First-principles data

crystal  symmetry  case  experiment  functional  remark  result
YGe2TaO8  I-4m2, No. 119  sulfur-for-oxygen substitution (SO) (site 1 of 2), 3.12% S doping  -  GGA-PBEsol  -  E_onset (α = 10 μm⁻¹) 3.930 eV; reflectance at 589 nm 15.61 %; n at 589 nm 2.306; extinction coefficient at 589 nm 0.000; n at 193 nm 2.326; extinction coefficient at 193 nm 1.053
scandium oxide Sc2O  I4_1/amd, No. 141  (110)-oriented surface, slab thickness = 10.8 Å  -  HSE  -  electronic DOS in a window of about ±0.2 eV centered on the Fermi energy 0.429 states/eV per atom
tricobalt tellurate (Co3TeO6)  R3, No. 146  aluminum-for-cobalt substitution (AlCo) (site 3 of 3), 1-in-12 replacement  -  HSE  not the ground state  total spin magnetic moment of the cell 32.25 Bohr magnetons; largest local spin magnetic moment μ_spin 2.666 Bohr magnetons
Mn7Fe  Fm-3m  V substituting for Mn (next to 12 Mn), 1 in 28  -  GGA-PBEsol  -  electronic DOS in a window of about ±0.4 eV centered on the Fermi energy 1.393 states/eV per atom
Y-Pd-Zn compound YPd6Zn5  Cmmm, No. 65  (010)-oriented surface, slab thickness = 18.5 Å  -  r²SCAN  -  electronic DOS in a window of about ±0.2 eV centered on the Fermi energy 0.402 states/eV per atom
yttrium germanide YGe3  Cmcm, No. 63  (100)-oriented surface, slab thickness = 10.0 Å  -  vdW-DF3-opt1  -  work function 4.32 eV
calcium platinum phosphide CaPtP  P2_13, No. 198  -  -  PET-OMat-S (machine-learned potential)  -  shear modulus (VRH average) 26.74 GPa; polycrystalline Young's modulus (Hill) 73.15 GPa; elastic modulus C11 117.4 GPa; elastic modulus C12 79.37 GPa; elastic modulus C44 33.60 GPa; ν (Hill average) 0.368
copper aluminum diselenide (CuAlSe2)  P4_2/m, No. 84  (101)-oriented surface, slab thickness = 4.2 Å  bulk CuAlSe2 (phase not stated): band gap = 2.72 eV (78 K, direct, A transition, absorption)  GGA-PBEsol  -  theoretical electronic band gap 1.48 eV
TaNbCN  P6_3mc, No. 186  neutral niobium-on-tantalum antisite defect (NbTa), 32-atom simulation cell  -  revTPSS  -  electronic DOS in a window of about ±0.4 eV centered on the Fermi energy 0.313 states/eV per atom
Sn3GeO8  Cm, No. 8  neutral germanium-on-tin antisite defect (GeSn) (site 3 of 3), 36-atom simulation cell  -  HSE  -  theoretical widest gap in the density of states around EF 3.644 eV; theoretical electronic gap between occupied and empty levels 3.644 eV
Y-Pd-Al compound Y3PdAl5  P-62m, No. 189  -  -  HSE  -  theoretical electronic band gap 0.00 eV
titanium selenide Ti5Se4  I4/m, No. 87  tantalum-for-titanium substitution (TaTi) (12-fold site), 1-in-15 replacement  -  optB88-vdW  doubtful: it includes the strain energy of another functional's geometry  energy of substitution 0.57 eV
CsCaMnCl6  C2  -  -  r²SCAN+rVV10  -  magnetic moment 0.44 μ_B/atom
Ni2Ge3O8(100) surface  C2/m, No. 12  slab thickness = 9.4 Å  -  HSE  -  specific surface energy 0.53 J/m2
IrCo4Al5  Cmmm  -  -  GGA-PBEsol  -  cell parameter a 4.049 Å; lattice parameter b 20.17 Å; unit cell dimension c 2.878 Å
platinum tin antimonide Pt9Sn2Sb  P4/mmm, No. 123  neutral tin interstitial (Sn_i), 24-atom simulation cell  -  r²SCAN+SOC  -  electronic DOS in a window of about ±0.4 eV centered on the Fermi energy 0.531 states/eV per atom
Ta-Mo compound Ta3Mo2  I4/mmm, No. 139  neutral hydrogen in an interstitial position (H_i), 25-atom supercell, Mo-rich conditions  -  r²SCAN+SOC  -  defect formation enthalpy ΔHf -0.35 eV
Mg-Cu-Zn compound Mg4CuZn  I422, No. 97  -  -  optB88-vdW  doubtful  electronic DOS in a window of about ±0.2 eV centered on the Fermi energy 0.295 states/eV per atom
Fe-Co-Pd compound FeCo3Pd2  P3m1, No. 156  (11-20)-oriented surface, slab thickness = 5.2 Å  -  HSE  doubtful: it includes the strain energy of another functional's geometry  specific surface energy 1.64 J/m2
barium indium tantalum oxide BaInTaO5  -  thin (110)-oriented layer, thickness: approx. 11 Å, indexing: ordered cell, substitution: Ra for outermost Ba  -  HSE  -  electron affinity χ 1.98 eV
Sn3Te4  R-3m  neutral Ne interstitial, 28-atom cell  -  vdW-DF2  doubtful  electronic DOS in a window of about ±0.4 eV centered on the Fermi energy 0.672 states/eV per atom
Ca5MgS6  C2/m  neutral Li interstitial, 36-atom cell, from the pure elements  -  SevenNet-0 (machine-learned potential)  -  defect formation enthalpy ΔHf -0.20 eV
Hf-Zr-Fe-Ni compound Hf5Zr7Fe2Ni2  C2, No. 5  -  -  SOGGA  -  magnetic moment 0.03 μ_B/atom
titanium niobium oxide TiNbO4  Pmma, No. 51  -  -  GGA-PBEsol  -  electronic DOS in a window of about ±0.4 eV centered on the Fermi energy 0.518 states/eV per atom; spin polarisation near the Fermi level 22.99 %; largest local spin magnetic moment μ_spin 0.182 Bohr magnetons